DFT results

Crystal, Space group, Method, Mean electron mass [electron masses]
Rb3CO3F, P63/m, PBEsol, 0.54
ZnCdAl2Cl8, P1, LDA, 0.67